Calculated properties

vdW-DF-cx gives a neutral vacant Sn site (Va(Sn)) in PbSnS2 (space group P-1) (32-atom supercell, elemental reference states) (remark: doubtful: it includes the strain energy of another functional's geometry) a ΔEf of 1.99 eV.